First-principles data

Formula; Space group; Functional; Remark; Mean Hg-site bond distance (CN = 2) [Å]
Ba3HgN2O; P4/mmm; DFT (r2SCAN); doubtful: two programs disagree under PBEsol; 2.063